Calculated properties

Q: What does r2SCAN on r2SCAN+rVV10 geometries give for a surface Cu atom (bonded to 9 Cu, and to Cl of the adsorbate; level with the adsorbate-free surface's top heavy atom; one of 6 alike) beside intact adsorbed MoOCl4 on clean Cu(111) (coverage 1.14 per nm²) (remark: at best metastable, as a reacted form is lower)?
A: The Bader charge of Cu (ground state) is 0.12 e, the Bader charge of Cu (with the core hole, counting its charge) is 0.61 e and the range of the initial-state Cu 2p3/2 shifts over the like atoms (highest less lowest) is 0.18 eV.

Q: What does DFT (r2SCAN) give for a single Cu impurity atom in low-density glassy SiO₂ (charge -1, mean over cells' lowest sites) (remark: the glass is a bond-switching model)?
A: The Bader charge of Cu is 0.06 e and the net spin moment is 0 μB.

Task: estimate the DFT (r2SCAN) result for a single interstitial Cu atom in a-Si₄O₅N₂ (charge +1, mean over cells) (remark: a learned potential made the glass).
Answer: Bader charge of Cu (at the transition state of migration) 0.74 e, net spin moment (at the transition state of migration) 0 μB, distance from Cu to its nearest atom (at the transition state of migration) 2.01 Å and strain energy of the glass (at the transition state of migration) 0.56 eV

Q: What does DFT (r2SCAN) give for a single interstitial Cu atom in a-Ge₂As₃Se₅ (charge 0, mean over cells) (remark: a learned potential made the glass; the guest binds to a flaw of the glass in some cells; charge or spin leaves the guest in some cells)?
A: The Bader charge of Cu (at the start of migration) is 0.39 e, the net spin moment (at the start of migration) is 1 μB, the distance from Cu to its nearest atom (at the start of migration) is 2.34 Å and the strain energy of the glass (at the start of migration) is 0.86 eV.

Q: What does DFT (r2SCAN) give for the Cu(Si) defect in tantalum disilicide [No. 180]?
A: The Bader charge of Cu is -0.32 e, the magnetic moment of Cu is 0.0 μB, the relaxation volume is 1.2 Å³, the shortest Cu-Si distance is 2.48 Å and the shortest Cu-Ta distance is 2.66 Å.

Q: What does DFT (r2SCAN) give for an additional copper atom in an a-C:H matrix with 36 atomic percent hydrogen (charge -1, mean over cells' lowest sites) (remark: the glass is a bond-switching model)?
A: The Bader charge of Cu is 0.41 e and the net spin moment is 0 μB.

Q: What does DFT (r2SCAN) give for Cu-for-W substitution in amorphous W₂N (mean over sites) (remark: a learned potential made the glass)?
A: The Bader charge of Cu is -0.29 e, the Bader volume of Cu is 12.6 Å³, the magnetic moment of Cu is 0.0 μB and the distance from Cu to its nearest atom is 2.42 Å.

Task: estimate the DFT (r2SCAN) result for interstitial copper at a coherent (111) twin boundary in zinc telluride [No. 216] (a rotation twin, charge +1).
Answer: Bader charge of Cu (on the lowest site in the fault) 0.19 e, distance from Cu to its nearest atom (on the lowest site in the fault) 2.502 Å, Bader charge of Cu (far from the fault) 0.21 e and distance from Cu to its nearest atom (far from the fault) 2.591 Å

Task: estimate the DFT (r2SCAN) result for an extra Cu atom in amorphous Si2N2O (charge +1, mean over cells) (remark: a learned potential made the glass).
Answer: Bader charge of Cu (at the transition state of migration) 0.64 e, net spin moment (at the transition state of migration) 0 μB, distance from Cu to its nearest atom (at the transition state of migration) 1.96 Å and strain energy of the glass (at the transition state of migration) 0.67 eV

Task: estimate the DFT (r2SCAN) result for a single interstitial Cu atom in a-La₂Hf₂O₇ (charge -1, mean over cells' lowest sites) (remark: a learned potential made the glass).
Answer: Bader charge of Cu -0.41 e and net spin moment 0 μB

Task: estimate the DFT (r2SCAN) result for an extra Cu atom in organosilicate glass (SiCOH) with one methyl group to each Si (charge -1, mean over cells' lowest sites) (remark: the glass is a bond-switching model).
Answer: Bader charge of Cu 0.18 e and net spin moment 0 μB

Task: estimate the DFT (r2SCAN) result for a single interstitial Cu atom in a-Zn₂SiO₄ (charge +1, mean over cells' lowest sites) (remark: a learned potential made the glass).
Answer: Bader charge of Cu 0.69 e and net spin moment 0 μB

Task: estimate the DFT (r2SCAN) result for Cu migration by the interstitial mechanism in IrO2 [P42/mnm] (remark: a structure wasn't relaxed in its final electronic state).
Answer: Bader charge of Cu (at the transition state) 0.90 e, magnetic moment of Cu (at the transition state) 0.0 μB, relaxation volume (at the transition state) 9.7 Å³ and shortest Cu-O distance (at the transition state) 1.83 Å

Q: What does DFT (r2SCAN) give for the Cuᵢ defect in molybdenum disilicide [No. 139]?
A: The Bader charge of Cu is -1.85 e, the magnetic moment of Cu is 0.0 μB, the relaxation volume is 16.8 Å³, the shortest Cu-Si distance is 2.09 Å and the shortest Cu-Mo distance is 2.58 Å.

Task: estimate the DFT (r2SCAN) result for an extra Cu atom in amorphous TiSi2O6 (charge +1, mean over cells) (remark: a learned potential made the glass).
Answer: Bader charge of Cu (at the start of migration) 0.76 e, net spin moment (at the start of migration) 0 μB, distance from Cu to its nearest atom (at the start of migration) 1.84 Å and strain energy of the glass (at the start of migration) 0.51 eV

Task: estimate the DFT (r2SCAN) result for a single interstitial Cu atom in a-La₂O₃ (charge +1, mean over cells' lowest sites) (remark: a learned potential made the glass).
Answer: Bader charge of Cu 0.50 e and net spin moment 0 μB

Task: estimate the r2SCAN+rVV10 result for Cu adatom on free-standing 1H-WSe₂ monolayer with a W monovacancy (where it lands from above).
Answer: Bader charge of Cu 0.49 e, Hirshfeld moment of Cu 0.27 μB, net spin moment 1 μB, shortest Cu-Se distance 2.40 Å and shortest Cu-W distance 2.95 Å

Task: estimate the DFT (r2SCAN) result for an interstitial Cu in p-OSG (SiCOH), CH3/Si = 2/3 (charge 0, mean over cells) (remark: the glass is a bond-switching model).
Answer: Bader charge of Cu (at the start of migration) 0.05 e, net spin moment (at the start of migration) 1 μB, distance from Cu to its nearest atom (at the start of migration) 2.09 Å and strain energy of the glass (at the start of migration) 0.08 eV

Task: estimate the DFT (r2SCAN) result for Cu_Pt at the (111) intrinsic stacking fault in platinum [No. 225].
Answer: Bader charge of Cu (on the site nearest the fault plane) 0.48 e, distance from Cu to its nearest atom (on the site nearest the fault plane) 2.751 Å, Bader charge of Cu (far from the fault) 0.48 e, distance from Cu to its nearest atom (far from the fault) 2.743 Å and relaxation volume (far from the fault) -3.3 Å³

Task: estimate the r2SCAN+rVV10 result for single Cu atom on freestanding pristine monolayer 1H-MoSe₂ (where it lands).
Answer: Bader charge of Cu 0.31 e, Hirshfeld moment of Cu 0.28 μB, net spin moment 1 μB, shortest Cu-Se distance 2.33 Å and shortest Cu-Mo distance 2.87 Å

Q: What does DFT (r2SCAN) give for Cu migration by the interstitial mechanism in TaC [Fm-3m]?
A: The Bader charge of Cu (at the transition state) is 0.05 e, the magnetic moment of Cu (at the transition state) is 0.0 μB, the relaxation volume (at the transition state) is 18.5 Å³, the shortest Cu-C distance (at the transition state) is 1.82 Å and the shortest Cu-Ta distance (at the transition state) is 2.17 Å.

Q: What does DFT (r2SCAN) give for the Zn(Cu) defect in cuprite copper(I) oxide (charge +1, atom: Cu with 2 O at 1.83 Å, 2.9 Å from the defect)?
A: The Bader charge of Cu (ground state) is 0.55 e and the change in the Bader charge of Cu (from the perfect crystal) is 0.00 e.

Task: estimate the DFT (r2SCAN) result for a single interstitial Cu atom in a-TaC (relaxed from the largest voids, mean over sites) (remark: a learned potential made the glass).
Answer: Bader charge of Cu (at rest) 0.14 e, Bader volume of Cu (at rest) 11.9 Å³, magnetic moment of Cu (at rest) 0.0 μB and distance from Cu to its nearest atom (at rest) 2.02 Å

Q: What does DFT (r2SCAN) give for a single interstitial Cu atom in a-InGaZnO₄ (charge +2, mean over cells' lowest sites) (remark: a learned potential made the glass)?
A: The Bader charge of Cu is 1.14 e and the net spin moment is 1 μB.

Q: What does r2SCAN+rVV10 give for one Cu atom on free-standing monolayer 1T-ZrS2 with one S vacancy in the upper face (where it lands from above)?
A: The Bader charge of Cu is -0.36 e and the shortest Cu-Zr distance is 2.79 Å.

Q: What does r2SCAN+rVV10 give for isolated Cu atom on defective free-standing ML GaSe (one V_Se, upper face) (where it lands from above)?
A: The Bader charge of Cu is -0.17 e, the Hirshfeld moment of Cu is 0.22 μB, the net spin moment is 1 μB and the shortest Cu-Ga distance is 2.35 Å.

Task: estimate the DFT (r2SCAN) result for a single interstitial Cu atom in a-Na₂Si₂O₅ (charge +1, mean over cells) (remark: a learned potential made the glass; a saddle is unconfirmed).
Answer: Bader charge of Cu (at the transition state of migration) 0.66 e, net spin moment (at the transition state of migration) 0 μB, distance from Cu to its nearest atom (at the transition state of migration) 1.86 Å and strain energy of the glass (at the transition state of migration) 1.77 eV

Task: estimate the DFT (r2SCAN) result for copper diffusion via vacancies in dimolybdenum carbide [No. 60] (on Mo's site, paired with a vacancy of Mo, axes a < c < b).
Answer: Bader charge of Cu (at the transition state) 0.26 e, magnetic moment of Cu (at the transition state) 0.0 μB, relaxation volume (at the transition state) -5.5 Å³ and shortest Cu-C distance (at the transition state) 2.04 Å

Task: estimate the DFT (r2SCAN) result for Cu-for-W substitution in amorphous WSi₂ (mean over sites) (remark: a learned potential made the glass).
Answer: Bader charge of Cu -0.17 e, Bader volume of Cu 12.2 Å³, magnetic moment of Cu 0.0 μB and distance from Cu to its nearest atom 2.35 Å

Q: What does DFT (r2SCAN) give for a single Cu impurity in organosilicate low-k glass (SiCOH) with one methyl group for each three Si (charge +1, mean over cells) (remark: the glass is a bond-switching model)?
A: The Bader charge of Cu (at the transition state of migration) is 0.72 e, the net spin moment (at the transition state of migration) is 0 μB, the distance from Cu to its nearest atom (at the transition state of migration) is 1.82 Å and the strain energy of the glass (at the transition state of migration) is 0.60 eV.

Q: What does DFT (r2SCAN) give for substitutional Cu on the Ag site at the maximum of the generalized stacking fault energy (GSFE) curve for 1/6[112̄] slip on the (111) plane in elemental silver [No. 225]?
A: The Bader charge of Cu (on the site nearest the fault plane) is 0.11 e, the distance from Cu to its nearest atom (on the site nearest the fault plane) is 2.778 Å, the Bader charge of Cu (far from the fault) is 0.12 e, the distance from Cu to its nearest atom (far from the fault) is 2.852 Å and the relaxation volume (far from the fault) is -5.3 Å³.

Q: What does r2SCAN+rVV10 give for individual Cu atom on a free-standing graphene membrane with one C vacancy, its 3 undercoordinated neighbours replaced by N (where it lands)?
A: The Bader charge of Cu is 0.70 e, the Hirshfeld moment of Cu is 0.00 μB, the net spin moment is 0 μB and the shortest Cu-N distance is 1.92 Å.